Computed values

1. In7Zn8BP8S8 in No. 1: DFT-HSE06 volume 22 Å³/atom